Within r2SCAN+rVV10//rev-vdW-DF2, N(CH3)3 surface species on a Ni2Al3(10-11) slab with aluminum termination (remark: the same calculation in rev-vdW-DF2 missed its lab check) is found to have an energy of adsorption (negative = exothermic) of -1.20 eV and a ΔEf (vs. CH4(g), NH3(g), H2(g)) of 1.76 eV.
the SiH2I2* → SiHI2* + H* step on Si-terminated NiSi2(111) at a PF3 precoverage of 1.7 nm⁻² (slab area 1.15 × 10⁻¹⁴ cm² per cell) was studied in rev-vdW-DF2 (remark: this method missed its lab check on clean surfaces' barriers; an adsorbed state may be short-lived), where its activation energy (Ea) relative to the adsorbed reactant state equals 0.59 eV and its activation energy of the reverse reaction from the separately adsorbed products equals 1.62 eV.